Computed values

compound & symmetry & system & functional & remark & result \\
\hline
second intermediate in the aqueous cleavage of the Ge-Ge bond of Ge(GeH3)(OH)2-GeH3 (a cluster model of germanium) by OH⁻ with N(CH3)4⁺ & - & 3 further explicit waters, etchant at 1 mol/L, its parts already together, associative path; at this point: with the bond broken and a new group on the center & ωB97M-V/SMD//B3LYP-D4 & - & IAO-derived charge of the germanium center 1.33 e; IAO-derived partial atomic charge on the Ge being displaced -0.41 e \\
copper dialuminide (CuAl$_2$) & I4/mcm & $\mathrm{Mo_{Cu}}$ & RPBE & not checked against measurements & ΔE$_f$ relative to the most stable Mo site (Cu-rich limit set by E$_f$ = 0 for a native defect) 0.74 eV; ΔE$_f$ relative to the most stable Mo site (Al-rich limit set by E$_f$ = 0 for a native defect) 0.00 eV; formation energy above that of the most favorable Mo site, for chemical potentials at the middle of their allowed range 0.17 eV \\
otherwise clean AlN(11-20) & - & reaction NH2* → NH* + H* (decomposition of an adsorbed fragment; the group's H moves to a surface N atom that is three or more bonds from its site, and its N atom bonds to a surface Al atom that is two bonds from its site) at two bonded surface atoms (Al-NH2 and N-H), 1.07 nm² cell & transition-state theory on RPBE//r2SCAN+rVV10 & r2SCAN+rVV10 missed its lab check on barriers & lg(k/s⁻¹) for passage through the transition state at 1100 °C 6.4; lg(k/s⁻¹) for passage through the transition state at 1350 °C 7.3; lg(k/s⁻¹) for passage through the transition state at 1600 °C 8.0 \\
van der Waals stack of 4 MoS$_2$ monolayers in the order AbA, BcB, CaC, BcB & - & sites lettered from the bottom, anions in capitals & LDA & not checked against measurements & vdW gap d$_{vdW}$ between layers 1 and 2 from the bottom (atomic plane to atomic plane) 2.890 Å; vdW gap d$_{vdW}$ between layers 2 and 3 from the bottom (atomic plane to atomic plane) 2.895 Å; vdW gap d$_{vdW}$ between layers 3 and 4 from the bottom (atomic plane to atomic plane) 2.890 Å \\
gas-phase reaction ZnCl(NHiPr) → ZnCl(NH2) + propene & - & - & PBE0-D3(BJ) & - & absolute value of the TS imaginary frequency 1074 1/cm; internuclear distance of the partially broken C-H bond in the activated complex 1.728 Å; internuclear distance of the partially broken N-C bond in the activated complex 1.565 Å; d$_{TS}$(N-H), forming bond 1.143 Å \\
non-crystalline In-Zn oxide of metal composition In:Zn = 1:3 & - & O atom (bonded to 2 In and 2 Zn; to 1 In and 3 Zn without the defect; 2.96 Å from the defect) at an O vacancy holding two H (charge 0; as two H on metals; the missing O was bonded to 2 In and 2 Zn; nearest metals Zn at 1.9 Å, Zn at 2.3 Å, In at 2.4 Å, In at 2.6 Å and Zn at 2.7 Å) & LAK on r2SCAN geometries & such values missed their lab check; a learned potential made the glass; includes a lasting rearrangement of the glass & ¹⁷O C_Q -2.42 MHz \\
the reaction SiClOCH(CH3)2* → SiOCH(CH3)2* + Cl* on Si-terminated C54-TiSi2(111) & - & - & r2SCAN+rVV10//rev-vdW-DF2 & not checked against measurements & reaction energy with each species adsorbed separately 0.34 eV \\
amorphous indium gallium zinc oxide with an atomic ratio of In:Ga:Zn = 1:4:1 & - & Zn atom (bonded to 5 O at 1.99 to 2.32 Å), defect-free, quenched sample 1 & r²SCAN & such values missed their lab check; a learned potential made the glass & ⁶⁷Zn NMR quadrupolar coupling parameter C_Q -11.7 MHz; asymmetry parameter η of the electric field gradient tensor 0.88 \\
decomposition of surface-bound CH$_3$NH$_2$ to surface-bound CH$_3$NH and hydrogen adatom on Ir(111) & - & - & rev-vdW-DF2 & - & nitrogen-hydrogen distance in the activated complex (bond being broken) 1.63 Å; magnitude of the TS imaginary frequency with the slab atoms held fixed 912 1/cm; q$_{ads}$(TS), net Bader charge -0.04 e; ZPE difference between transition state and initial state -0.25 eV \\
Cl-loss channel forming HfCl$_2$⁻ in DEA to gaseous HfCl$_3$ & - & - & PBE0-D3(BJ)//ωB97X-D3(BJ) & not checked against measurements & minimum energy thermochemically required for the reaction at 0 K 3.96 eV \\
pair of neutral Ga and I atoms in vacuum & - & lowest electronic state found, classical scattering by the repulsive part of the potential, I striking Ga at rest, by laboratory energy & scalar-relativistic r2SCAN & not checked against measurements & nuclear stopping cross section at 282 eV 603 eV Å²; nuclear stopping cross section at 846 eV 1140 eV Å²; nuclear stopping cross section at 2820 eV 2140 eV Å²; nuclear stopping cross section at 8460 eV 3350 eV Å² \\
vacant Mo site in free-standing monolayer 2H-MoTe$_2$ & - & - & rev-vdW-DF2 & such values missed their lab check & E(0/+) - E$_{VBM}$ 0.17 eV; E$_{CBM}$ - E(0/+) 0.94 eV; absolute (+1/0) transition level (vacuum level = 0) -4.91 eV; E(-/0) - E$_{VBM}$ 0.57 eV; E$_{CBM}$ - E(-/0) 0.54 eV; absolute (0/-1) transition level (vacuum level = 0) -4.51 eV \\
nickel incorporated at one Al lattice site 4.0 Å beneath the Al$_3$Ti(110) surface (Al-terminated) & - & Ni relaxes off the site & rev-vdW-DF2 & this method missed its lab check on pure metals & substitution energy E$_{sub}$ (Ni from FM bulk Ni, Al to bulk Al) 0.93 eV \\
fourth transition state in the aqueous cleavage of the Si-N bond of Si(NH2)F2-N(SiH3)2 (a cluster model of silicon nitride) by HF with H3O⁺ & - & 3 further explicit waters, etchant at 1 mol/L, its parts already together, associative path; at this point: H transfer & B3LYP-D4/C-PCM & - & silicon–nitrogen separation along the bond to the leaving group 1.990 Å; abs(ν$_{imag}$) 345 1/cm \\
the aqueous cleavage of the Si-N bond of Si(NH2)3-NH2 (a cluster model of silicon nitride) by water (helped by H2SO4) & - & 3 further explicit waters, etchant at 1 mol/L, its parts already together, associative path & ωB97M-V/SMD//B3LYP-D4 & this method missed its lab check & Gibbs free energy of the reactant complex relative to the separated reactants at 25 °C -42.2 kJ/mol; free energy of the Si–O bond-forming transition state TS1 relative to the isolated reactants at 25 °C -36.2 kJ/mol; relative free energy ΔG of the adduct IM1 at 25 °C (separated reactants taken as zero) -71.2 kJ/mol; free energy of intermediate 2 (an adduct) with respect to the isolated reactants at 25 °C -100.1 kJ/mol; free energy at 25 °C of the third activated complex (2 hydrogen transfers) with the separated reactants taken as zero -90.1 kJ/mol; free energy of adduct intermediate IM3 with respect to the isolated reactants at 25 °C -121.5 kJ/mol \\
the reaction SiF2N(CH3)2* → SiFN(CH3)2* + F* on Si-terminated NiSi2(111) & - & - & harmonic transition-state theory on optB88-vdW//rev-vdW-DF2 & the same calculation in rev-vdW-DF2 missed its lab check on barriers & log₁₀ of the forward rate constant k$_f$ (s⁻¹) at 200 °C 4.5; log₁₀ of the forward rate constant k$_f$ (s⁻¹) at 300 °C 5.9; log₁₀ of the forward rate constant k$_f$ (s⁻¹) at 400 °C 7.0; log10(k$_{rev}$/s⁻¹) at 300 °C, per site at unit coverages 5.6 \\
substitutional nitrogen impurity (N_O) in amorphous In-Ga-Zn-O of composition In:Ga:Zn = 1:3:2 & - & at an O site originally bonded to Ga at 1.79 Å, Zn at 1.94 Å, Zn at 2.10 Å, In at 2.41 Å & HSE & a learned potential made the glass; not checked against measurements, and a related check on crystals missed; one site in one model; includes a lasting rearrangement of the glass & E(-/+) - E$_{VBM}$ 1.89 eV \\
Si$_{36}$N$_{22}$C$_{28}$H$_{54}$ model of a-SiCN:H at 39 at% H & - & reaction Si-C + CH3OH → Si-OCH3 + H-C of one molecule with one Si-C bond, lowest found in a search over such bonds & r2SCAN+rVV10 & barely checked against measurements; the glass is a bond-switching model; probably about 0.2 eV too low, to judge by coupled cluster on molecules & ΔE‡ (relative to the separated gas molecule and glass) 0.34 eV \\
SiGe (F-43m) with Bi on 3.7% of the Si sites (8.7×10²⁰ cm⁻³) & - & ordered alloy, periodic array of neutral dopants, at the undoped r2SCAN lattice & r²SCAN & the same calculation in HSE06 missed its lab check & SOC-induced change in the optical effective mass (undoped host, rigid-band approximation, same electron concentration) 0.0 % \\
4H-SiC(0001), with one OH on each top Si atom & - & Hf atom (bonded to 4 O, and to 3 O of the surface) of intact adsorbed Hf(OMe)4, coverage 1.02 per nm² & HSE06 ΔSCF on r2SCAN+rVV10 geometries & not checked against measurements; an idealized termination; less sure for a transition metal in a compound & core-level Hf 4f7/2 binding-energy shift (relative to Hf bonded to 4 O in gaseous Hf(OMe)4) -0.56 eV \\
reaction 8 Al(CH3CH(CH2)CH3)3(g) + TaCl5(g) → Al3Ta(s) + 5 Al(CH3CH(CH2)CH3)2Cl(g) + 14 CH3C(CH2)CH3(g) + 7 H2(g) & - & - & ωB97M(2) with measured sublimation enthalpies and rev-vdW-DF2's formation energy of the solid & the same calculation in ωB97M-V missed its lab check & reaction enthalpy at 298 K 5.86 eV \\
H⁻ + P(NH$_2$) dissociation channel of isolated PH(NH$_2$)⁻ & - & - & ωB97M-V//ωB97X-D3(BJ) & not checked against measurements; a ground state's spin is unsure & 0 K dissociation energy 3.06 eV \\
intermediate species in Ga–As bond rupture through attack of OH⁻ on Ga(OH)$_2$(H$_2$O)-AsH$_2$ (a molecular model of GaAs) in aqueous medium & - & 3 further explicit waters, etchant at 1 mol/L, hydrolysis; at this point: with the bond broken and no new group other than water on the metal & ωB97M-V/SMD//B3LYP-D4 & - & Wiberg bond index of the Ga–As bond to the leaving group 0.03; IAO-derived charge of the gallium center 1.37 e; IAO-derived partial atomic charge on the As being displaced -0.64 e \\
reaction Ti(CH3CH(CH3)O)4(NH3)* → Ti(CH3CH(CH3)O)4(NH2)* + H* on N/Ti-terminated TiN(100) & - & - & RPBE//rev-vdW-DF2 & this method puts whole depositions too far uphill & reaction energy with each species adsorbed separately -0.33 eV \\
(111) surface of silicon with one F atop every top-layer Si atom & - & etch step (*Si)3SiF + FNO(g) → (*Si)2SiF2 + *Si(NO) (FNO breaking the Si-Si back bond), 1.15 nm² cell & r2SCAN+rVV10 & other bonds change too & ZPE(product) − ZPE(separated reactants) 0.07 eV \\
gas-phase reaction HN(CH3)2 + SiH(NH2)3 → H2 + Si(NH2)3(N(CH3)2) & - & second reactant: a molecular model of a hydride on nitride; surface modeled: silicon nitride & transition-state theory with Eckart tunneling on PW6B95-D3(BJ)//ωB97X-D3(BJ) & not checked against measurements & log₁₀ of the second-order rate constant (cm³ molecule⁻¹ s⁻¹) in the infinite-pressure limit at 100 °C -30.9; log₁₀ of the second-order rate constant (cm³ molecule⁻¹ s⁻¹) in the infinite-pressure limit at 200 °C -27.8; log₁₀ of the second-order rate constant (cm³ molecule⁻¹ s⁻¹) in the infinite-pressure limit at 300 °C -25.6; log₁₀ of the second-order rate constant (cm³ molecule⁻¹ s⁻¹) in the infinite-pressure limit at 400 °C -24.1 \\
gas-phase reaction Mo(MeCp)(CO)2(NO) + Si(OH)4 → Mo(OSi(OH)3)(CO)2(NO) + MeCpH & - & second reactant: a molecular model of a silanol, in a model with no Si-H; surface modeled: silica; MeCpH: 1-methylcyclopentadiene & PW6B95-D3(BJ)//ωB97X-D3(BJ) & not checked against measurements; the new group bends back onto the metal, which a surface may not allow & enthalpy change of the reaction at 298 K 110.0 kJ/mol \\
L12 Al3Li(111) under a thin melt-quenched Al2O3 layer & - & layer of 50 atoms per nm², mean of 2 samples, 111 Å² surface cell & LAK + Boltzmann transport & the same calculation in r2SCAN missed its lab check on pure metals; a learned potential made the layer & fraction of drift momentum lost in surface scattering, 1 - p (0 if specular) 0.886; dρ/d(1/t) per surface in the thick-film limit 13.07 μΩ cm nm \\
interstitial O near the a-Al$_2$O$_3$/a-InGaZn$_4$O$_7$ interface & - & 2.3 Å into the amorphous Al2O3 from interface 2, bonded to 3 Al at charge 0, bonded to 3 Al at charge -2 & HSE & one site in one model; the defect moves or rebonds away from this site; not converged with the cell's size; this method missed its lab check & U_eff (q = -1) -0.45 eV \\
gaseous aluminium tribromide (AlBr3) & - & Al atom (bonded to 3 Br), isolated molecule & RPBE ΔSCF on r2SCAN+rVV10 geometries & its lab check passed, but lacked some of these elements; its calibration, in a metal, may not carry over & Al 2p3/2 XPS binding energy on the vacuum scale with single-line experimental calibration 81.97 eV \\
gaseous Si2⁺ & - & quartet, cation of: disilicon & ωB97X-D3(BJ) & - & Hirshfeld charge q(Si) per atom 0.50 e; Hirshfeld spin population on each Si atom 1.5 \\
amorphous In-Ga-Zn oxide (In:Ga:Zn = 1:3:6) & - & O atom (bonded to 4 Zn; 3.04 Å from the defect) at an O vacancy holding two H (charge +2; as one H on metal and a hydroxyl; the missing O was bonded to 1 In, 1 Ga and 2 Zn; nearest metals Ga at 1.9 Å, Zn at 2.0 Å, Zn at 2.2 Å, In at 3.1 Å and Ga at 3.5 Å) & r²SCAN & not checked against measurements; a learned potential made the glass; without the cell's charged background, about 0.2 eV higher per unit of positive charge; with the core hole its sign may differ & initial-state contribution to the O 1s binding energy shift from the average over O atoms in the defect-free film 0.17 eV; defect-induced initial-state shift in the O 1s binding energy of the same atom 0.20 eV \\